Task: estimate the DFT-PBEsol result for Ta3Nb2CN4 [P3m1].
Answer: elastic constant C33 834.4 GPa, elastic constant C44 211.5 GPa, Poisson's ratio (Hill average) 0.229, longitudinal speed of sound in a polycrystal 7.205 km/s, transverse speed of sound in a polycrystal 4.269 km/s and elastic Debye temperature 637.8 K

Task: estimate the optB88-vdW result for Al3Co2 [P-3m1].
Answer: elastic constant C33 288.5 GPa, elastic constant C44 73.86 GPa, Poisson's ratio (Hill average) 0.266, longitudinal speed of sound in a polycrystal 7.081 km/s, transverse speed of sound in a polycrystal 3.996 km/s and elastic Debye temperature 554.5 K

Task: estimate the DFT-PBEsol result for LiCa2NTe [P4/mmm].
Answer: elastic constant C33 92.93 GPa, elastic constant C44 48.65 GPa, Poisson's ratio (Hill average) 0.187, longitudinal speed of sound in a polycrystal 5.600 km/s, transverse speed of sound in a polycrystal 3.475 km/s and elastic Debye temperature 422.0 K

Task: estimate the DFT-PBEsol result for ScZrSnC [P-6m2].
Answer: elastic constant C33 220.9 GPa, elastic constant C44 74.02 GPa, Poisson's ratio (Hill average) 0.224, longitudinal speed of sound in a polycrystal 5.997 km/s, transverse speed of sound in a polycrystal 3.577 km/s and elastic Debye temperature 452.8 K

Task: estimate the DFT-PBEsol result for ZrPd2Zn [P63/mmc].
Answer: elastic constant C33 256.6 GPa, elastic constant C44 39.87 GPa, Poisson's ratio (Hill average) 0.361, longitudinal speed of sound in a polycrystal 4.913 km/s, transverse speed of sound in a polycrystal 2.289 km/s and elastic Debye temperature 300.9 K

Q: What does hybrid DFT (HSE06) give for YTiC [P4/nmm]?
A: The elastic constant C33 is 204.2 GPa, the elastic constant C44 is 81.12 GPa, the Poisson's ratio (Hill average) is 0.223, the longitudinal speed of sound in a polycrystal is 6.844 km/s, the transverse speed of sound in a polycrystal is 4.086 km/s and the elastic Debye temperature is 517.9 K.

Task: estimate the DFT-PBEsol result for Ag2CaSnCl6 [R3].
Answer: elastic constant C33 43.60 GPa, elastic constant C44 8.03 GPa, Poisson's ratio (Hill average) 0.423, longitudinal speed of sound in a polycrystal 3.502 km/s, transverse speed of sound in a polycrystal 1.276 km/s and elastic Debye temperature 146.6 K

Q: What does DFT (LDA) give for In2SnF4 [I4/mmm]?
A: The elastic constant C33 is 52.33 GPa, the elastic constant C44 is 22.46 GPa and the Poisson's ratio (Hill average) is 0.308.

Q: What does DFT-PBEsol give for Hf8CuRuRh2 [I4/mmm]?
A: The elastic constant C33 is 209.8 GPa, the elastic constant C44 is 81.07 GPa, the Poisson's ratio (Hill average) is 0.311, the longitudinal speed of sound in a polycrystal is 4.221 km/s, the transverse speed of sound in a polycrystal is 2.209 km/s and the elastic Debye temperature is 280.1 K.

Task: estimate the DFT-PBEsol result for TaNb5N6 [P-6m2].
Answer: elastic constant C33 671.3 GPa, elastic constant C44 215.5 GPa, Poisson's ratio (Hill average) 0.240, longitudinal speed of sound in a polycrystal 8.106 km/s, transverse speed of sound in a polycrystal 4.740 km/s and elastic Debye temperature 716.1 K

Task: estimate the DFT-PBEsol result for YScAl2O6 [R-3].
Answer: elastic constant C33 254.7 GPa, elastic constant C44 65.49 GPa, highest zone-centre vibration of the computed cell 680.3 cm⁻¹, energy of mixing from YSc3O6 and YAl3O6 in the R-3 structure -1.527 meV/atom, Poisson's ratio (Hill average) 0.271 and longitudinal speed of sound in a polycrystal 8.335 km/s

Task: estimate the DFT-PBEsol result for YV2Al4 [I4/mmm].
Answer: elastic constant C33 241.9 GPa, elastic constant C44 93.01 GPa, Poisson's ratio (Hill average) 0.209, longitudinal speed of sound in a polycrystal 7.351 km/s, transverse speed of sound in a polycrystal 4.459 km/s and elastic Debye temperature 576.7 K

Task: estimate the DFT-PBEsol result for MgCdZnO3 [R3m].
Answer: elastic constant C33 187.6 GPa, elastic constant C44 20.79 GPa, Poisson's ratio (Hill average) 0.390, longitudinal speed of sound in a polycrystal 5.440 km/s, transverse speed of sound in a polycrystal 2.311 km/s and elastic Debye temperature 329.4 K

Q: What does DFT-PBEsol give for CuAlS2 [P-4m2]?
A: The elastic constant C33 is 116.8 GPa, the elastic constant C44 is 46.45 GPa, the Poisson's ratio (Hill average) is 0.332, the longitudinal speed of sound in a polycrystal is 6.231 km/s, the transverse speed of sound in a polycrystal is 3.126 km/s and the elastic Debye temperature is 398.0 K.

Task: estimate the DFT-PBEsol result for CaLaNi2As2 [P-3m1].
Answer: elastic constant C33 111.7 GPa, elastic constant C44 44.81 GPa, Drude plasma energy (mean over directions) 3.317 eV, Drude plasma energy (in the basal plane) 4.039 eV, Drude plasma energy (along c) 0.616 eV and resistivity times mean free path, ρλ (mean over directions) 24.63 10⁻¹⁶ Ω m²

Q: What does HISS give for NaSrRhF6 [P312]?
A: The elastic constant C33 is 72.36 GPa, the elastic constant C44 is 37.60 GPa, the Poisson's ratio (Hill average) is 0.321, the longitudinal speed of sound in a polycrystal is 4.782 km/s, the transverse speed of sound in a polycrystal is 2.454 km/s and the elastic Debye temperature is 330.9 K.

Task: estimate the DFT (LDA) result for Cu2CrS4 [P-42m].
Answer: elastic constant C33 42.28 GPa, elastic constant C44 6.06 GPa and Poisson's ratio (Hill average) 0.299

Task: estimate the DFT-PBEsol result for Co2Al2Si [P-3m1].
Answer: elastic constant C33 313.2 GPa, elastic constant C44 114.2 GPa, Drude plasma energy (mean over directions) 4.944 eV, Drude plasma energy (in the basal plane) 5.328 eV, Drude plasma energy (along c) 4.070 eV and resistivity times mean free path, ρλ (mean over directions) 9.803 10⁻¹⁶ Ω m²

Q: What does DFT (r2SCAN) give for EuB2 [I4/mmm] (remark: not the ground state)?
A: The elastic constant C33 is 168.9 GPa, the elastic constant C44 is -497.4 GPa and the largest spin moment on one atom is 6.444 μB.

Q: What does DFT-PBEsol give for HfV3P2 [I4mm]?
A: The elastic constant C33 is 366.1 GPa, the elastic constant C44 is 97.20 GPa and the Poisson's ratio (Hill average) is 0.352.

Task: estimate the DFT-PBEsol result for LaYCu2 [P4/mmm].
Answer: elastic constant C33 101.2 GPa, elastic constant C44 25.73 GPa, Drude plasma energy (mean over directions) 5.043 eV, Drude plasma energy (in the basal plane) 5.362 eV, Drude plasma energy (along c) 4.335 eV and resistivity times mean free path, ρλ (mean over directions) 10.77 10⁻¹⁶ Ω m²

Task: estimate the DFT-PBEsol result for Ba2Ag2SeTeH2 [P4mm].
Answer: elastic constant C33 37.29 GPa, elastic constant C44 27.99 GPa, Poisson's ratio (Hill average) 0.284, longitudinal speed of sound in a polycrystal 3.219 km/s, transverse speed of sound in a polycrystal 1.767 km/s and elastic Debye temperature 209.0 K

Task: estimate the DFT-PBEsol result for BaHfP2O8 [P-3m1].
Answer: elastic constant C33 84.26 GPa, elastic constant C44 44.95 GPa, Poisson's ratio (Hill average) 0.249, longitudinal speed of sound in a polycrystal 5.259 km/s, transverse speed of sound in a polycrystal 3.042 km/s and elastic Debye temperature 409.6 K

Q: What does DFT-PBEsol give for NaMg2GaO4 [I-42m]?
A: The elastic constant C33 is 86.89 GPa, the elastic constant C44 is 68.32 GPa, the Poisson's ratio (Hill average) is 0.349, the longitudinal speed of sound in a polycrystal is 6.316 km/s, the transverse speed of sound in a polycrystal is 3.039 km/s and the elastic Debye temperature is 439.7 K.

Q: What does DFT-PBEsol give for Zr2Mo3Ir [R-3m]?
A: The elastic constant C33 is 358.1 GPa, the elastic constant C44 is 54.90 GPa, the Poisson's ratio (Hill average) is 0.363, the longitudinal speed of sound in a polycrystal is 5.407 km/s, the transverse speed of sound in a polycrystal is 2.510 km/s and the elastic Debye temperature is 324.9 K.

Task: estimate the DFT (LDA) result for Sr4GeSn [R-3m].
Answer: elastic constant C33 50.15 GPa, elastic constant C44 20.90 GPa, Poisson's ratio (Hill average) 0.262, longitudinal speed of sound in a polycrystal 3.660 km/s, transverse speed of sound in a polycrystal 2.078 km/s and elastic Debye temperature 205.8 K

Task: estimate the HSE03 result for PtPbAsO6 [P312].
Answer: elastic constant C33 132.9 GPa, elastic constant C44 57.28 GPa, Poisson's ratio (Hill average) 0.285, longitudinal speed of sound in a polycrystal 5.036 km/s, transverse speed of sound in a polycrystal 2.760 km/s and elastic Debye temperature 396.6 K

Task: estimate the DFT-PBEsol result for Bi2Sn3Sb6 [R3m].
Answer: elastic constant C33 59.45 GPa, elastic constant C44 37.03 GPa, Poisson's ratio (Hill average) 0.275, longitudinal speed of sound in a polycrystal 3.219 km/s, transverse speed of sound in a polycrystal 1.792 km/s and elastic Debye temperature 191.7 K

Task: estimate the DFT-PBEsol result for Hf2Ru3Ni [R-3m].
Answer: elastic constant C33 362.8 GPa, elastic constant C44 84.35 GPa, Drude plasma energy (mean over directions) 3.473 eV, Drude plasma energy (in the basal plane) 3.583 eV, Drude plasma energy (along c) 3.241 eV and resistivity times mean free path, ρλ (mean over directions) 9.624 10⁻¹⁶ Ω m²

Task: estimate the DFT-PBEsol result for Ga2AlAsN2 [P3m1].
Answer: elastic constant C33 235.5 GPa, elastic constant C44 25.37 GPa, Poisson's ratio (Hill average) 0.339, Vickers hardness (empirical estimate) 6.330 GPa, longitudinal speed of sound in a polycrystal 5.720 km/s and transverse speed of sound in a polycrystal 2.825 km/s

Q: What does DFT (r2SCAN) give for Ti5Ni3 [P4/mmm]?
A: The elastic constant C33 is 168.3 GPa, the elastic constant C44 is 67.78 GPa, the Poisson's ratio (Hill average) is 0.352, the longitudinal speed of sound in a polycrystal is 6.019 km/s, the transverse speed of sound in a polycrystal is 2.878 km/s and the elastic Debye temperature is 397.6 K.

Task: estimate the DFT-PBEsol result for CaNb2Ir2 [I4/mmm].
Answer: elastic constant C33 221.3 GPa, elastic constant C44 45.85 GPa, Drude plasma energy (mean over directions) 3.575 eV, Drude plasma energy (in the basal plane) 3.617 eV, Drude plasma energy (along c) 3.489 eV and resistivity times mean free path, ρλ (mean over directions) 17.10 10⁻¹⁶ Ω m²